cobalt platinum palladium silicide (CoPtPdSi3) [P4mm], under 20 GPa pressure
functional: rev-vdW-DF2
near-Fermi-level density of states (DOS, window half-width ≈ 0.2 eV): 0.481 states/eV per atom

IrAgPtNiAl4 [Pmmm]
functional: HSE12s
near-Fermi-level density of states (DOS, window half-width ≈ 0.2 eV): 0.225 states/eV per atom

intermetallic LaCoIn6 [P4/mmm]
functional: HSE03
remark: without LO-TO splitting
highest phonon wavenumber at q = 0 (without LO–TO splitting): 194 cm⁻¹

double perovskite strontium aluminum niobate
functional: HSE06
theoretical bandgap energy: 4.61 eV

carbon dioxide (CO2) [R-3c], under 3 GPa pressure
functional: HSE06+D3
unit-cell parameter a: 9.383 Å
lattice parameter c: 11.58 Å
theoretical density: 1.986 g/cm3
average distance from each atom to its closest neighbor: 1.160 Å
shortest O–X distance (X in the first shell): 1.160 Å
d_max from O to its first coordination shell: 1.160 Å
measured: CO2 (solid, Pa-3) at ambient pressure: density = 1.56 g/cm³ (solid)

intermetallic MnGa2 [P4/mmm]
functional: r2SCAN
unit-cell parameter a: 4.318 Å
lattice parameter c: 2.623 Å
theoretical density: 6.601 g/cm3
average distance from each atom to its closest neighbor: 2.526 Å

β-acetonitrile (MeCN), under 1 GPa pressure
functional: HSE12
theoretical lowest direct bandgap: 8.703 eV
hole effective mass (harmonic mean over directions): 1.677 mₑ

FePd7 [Fm-3m], +0.75% biaxial strain in the (110) plane
functional: PBEsol
strain energy: 1.540 meV per atom
mean in-plane stress (negative in compression): 2.344 GPa

intermetallic Ag3Cu4 [I4/mmm]
functional: PET-OMat-S (machine-learned potential)
remark: without LO-TO splitting
highest phonon wavenumber at q = 0 (without LO–TO splitting): 220 cm⁻¹

TiMo3Se2Te6 [P3m1], on the lattice of ZrMo3Se2Te6
functional: vdW-DF2
theoretical bandgap energy: 0.00 eV

intermetallic LaCoIn4 [Cmcm]
functional: SevenNet-l3i5 (machine-learned potential)
V/N: 23.5 Å³ per atom

lead tin titanium oxide (Pb2SnTiO6) [Fm-3m], +2.25% (001) biaxial strain, out-of-plane dimension fixed
functional: r2SCAN
remark: doubtful
hole effective mass (harmonic mean over directions): 0.558 mₑ